Task: estimate the r2SCAN+rVV10 with HSE06 band edges result for a cubic zinc selenide (110)/orthorhombic lanthanum gallate (100) stack.
Answer: VBO (ZnSe relative to LaGaO3) 2.71 eV and CBO (ZnSe relative to LaGaO3) -0.453 eV

Task: estimate the DFT (r2SCAN) result for pentatitanium trisilicide on top of aluminum arsenide (001).
Answer: areal energy density of the interface 0.767 J/m2

Q: What does r2SCAN+rVV10 with HSE06 band edges give for WSe2 on CdI2?
A: The CBO (WSe2 relative to CdI2) is 0.0388 eV.

Q: What does r2SCAN+rVV10 with HSE06 band edges give for a hexagonal boron nitride (0001)/hexagonal aluminum nitride (10-10) stack?
A: The VBO (BN relative to AlN) is 0.447 eV and the CBO (BN relative to AlN) is 0.319 eV.

Q: What does r2SCAN+rVV10 give for a hexagonal carbon(0001)/tetragonal Ta2Ni(211) stack, coincidence cell 3?
A: The work of separation (WoS) is 1.33 J/m2, the shortest interfacial contact distance is 2.23 Å and the contact potential difference Φ(C) − Φ(Ta2Ni) is 0.0320 eV.

Q: What does r2SCAN with HSE06 band edges give for zinc on top of InGaAs2(110) (remark: this method failed a lab check: a barrier's change between two contacts on one III–V crystal; this method failed a lab check: a barrier's change between two nitrides or other such compounds on Si or Ge)?
A: The n-type Schottky barrier height is 0.0728 eV and the p-type Schottky barrier height is 0.446 eV.

Q: What does r2SCAN+rVV10 give for a bcc molybdenum(110)/tetragonal barium titanate (100) stack (remark: this method failed a lab check: work of separation)?
A: The work of separation (WoS) is 2.27 J/m2.

Task: estimate the r2SCAN+rVV10 result for a hexagonal beryllium oxide (11-20)/pyrite-type ruthenium ditelluride (100) stack.
Answer: work of separation (WoS) 0.370 J/m2, shortest interfacial contact distance 2.89 Å and interface dipole Δ 0.0544 eV

Task: estimate the DFT (r2SCAN) result for Y4TaN5 (#79).
Answer: mass per unit volume 7.36 g/cm^3, E_compound − E_competing phases 63 meV per atom, cohesive energy (E_coh) 6.61 eV atom⁻¹ and N(EF) 0.22 per eV per atom

Q: What does r2SCAN with HSE06 band edges give for nickel disilicide on top of gallium phosphide (100) (remark: this method failed a lab check: a barrier's change between two contacts on one III–V crystal; this method failed a lab check: a barrier's change between two nitrides or other such compounds on Si or Ge)?
A: The n-type Schottky barrier height is 1.59 eV and the p-type Schottky barrier height is 0.641 eV.

Q: What does r2SCAN+rVV10 give for an orthorhombic calcium zirconate (100)/tetragonal MgAs4(100) stack?
A: The work of separation (WoS) is 0.762 J/m2, the shortest interfacial contact distance is 2.03 Å and the interface dipole Δ is -0.469 eV.

Task: estimate the r2SCAN with HSE06 band edges result for tungsten on top of gallium arsenide (100) (remark: this method failed a lab check: a barrier's change between two contacts on one III–V crystal; this method failed a lab check: a barrier's change between two nitrides or other such compounds on Si or Ge).
Answer: n-type Schottky barrier height 0.711 eV and p-type Schottky barrier height 0.515 eV
Measurements on W on GaAs find a Schottky barrier for electrons of 0.81 eV ((111) face, 300 K, n-type, chemically etched surface, I-V).

Task: estimate the DFT (r2SCAN) result for Cu3Hf on amorphous Al2O3 (remark: a learned potential made the glass; this method failed a lab check: effective work function on HfO₂).
Answer: eWF 4.04 eV

Task: estimate the r2SCAN+rVV10 result for Fm-3m Cu(111) on Cmce BaB2Se6(001), fit 2.
Answer: shortest interfacial contact distance 2.36 Å and interface dipole Δ 0.488 eV

Q: What does r2SCAN+rVV10 give for Fm-3m PbSe(110) on F-43m ScPdSb(110)?
A: The work of separation (WoS) is 1.72 J/m2, the shortest interfacial contact distance is 2.64 Å and the interface dipole Δ is -0.268 eV.

Task: estimate the r2SCAN+rVV10 result for P213 CoSi(100) on Cmc21 BaZnF4(010) (remark: this method failed a lab check: work of separation).
Answer: work of separation (WoS) 0.532 J/m2